DFT results

| formula | case | functional | saddle-point distance R(Ge···Se) of the bond formed in the reaction [Å] | saddle-point distance R(Si···O) of the bond formed in the reaction [Å] | TS bond length of the scissile Se-Si bond [Å] | TS bond length of the scissile Ge-O bond [Å] |
|---|---|---|---|---|---|---|
| (101) surface of α-cristobalite SiO<sub>2</sub> with 4.9 Q³ silanols per nm² | reaction O-Ge(OMe)3* + Se(SiMe3)2 → O-Ge(OMe)2(Se(SiMe3))* + SiMe3(OMe) (ligand swap with a co-reactant; following O-H* + Ge(OMe)4 → O-Ge(OMe)3* + MeOH; the grafted Ge is bonded to one O of the surface), cell area 1.63 nm² | r²SCAN+rVV10 | 2.48 | 2.02 | 2.51 | 1.93 |